DFT results

Al on Si's site near the interface of Si3N4 on the polar faces of Al0.25Ga0.75N (2.6 Å into the amorphous Si3N4 from interface 1, the metal face, (0001), of Al0.25Ga0.75N against Si3N4, at a site bonded to 4 N) was studied in HSE06 (remark: one site in one model; the defect moves or rebonds away from this site), where its net spin polarization N↑ − N↓ in charge state +2 equals 1 Bohr magnetons, its shortest bond length of the Al atom, to H, charge state +2 equals 1.688 Å, its Q(Al) from IAO analysis, charge state +2 equals 0.99 e and its maximum on-site spin moment from Hirshfeld partitioning, on N, charge state +2 equals 0.46 Bohr magnetons.
W on Hf's site near the interface of monoclinic HfO2(001) on amorphous SiO2 (1.1 Å into the monoclinic HfO2 from interface 2, at a site bonded to 7 O) was studied in HSE06 (remark: one site in one model), where its net spin polarization N↑ − N↓ in charge state -1 equals 3 Bohr magnetons, its shortest bond length of the W atom, to O, charge state -1 equals 1.961 Å, its Q(W) from IAO analysis, charge state -1 equals 1.33 e and its maximum on-site spin moment from Hirshfeld partitioning, on W, charge state -1 equals 2.30 Bohr magnetons.
Within HSE06, an O vacancy near the interface of Hf0.5Zr0.5O2/SiO2 on the Si(001) substrate (0.1 Å into the amorphous SiO2 from interface 2, the first interface of SiO2 with Hf0.5Zr0.5O2, at a site bonded to 1 Hf + 1 Si + 1 Zr) (remark: one site in one model) is found to have a net spin polarization N↑ − N↓ in charge state +2 of 0.00 Bohr magnetons and a shortest Si–Hf separation across the vacancy, charge state +2 of 3.51 Å.
a gallium vacancy near the interface of SiO2 with the two polar faces of GaN (3.3 Å into the GaN from interface 1, the Ga face, (0001), of GaN against SiO2, at a site bonded to 4 N) was studied in HSE06 (remark: one site in one model; a broken-symmetry spin state), where its net spin polarization N↑ − N↓ in charge state +1 equals 0.00 Bohr magnetons, its shortest N···N separation across the vacancy, charge state +1 equals 3.57 Å and its maximum on-site spin moment from Hirshfeld partitioning, on N, charge state +1 equals -0.80 Bohr magnetons.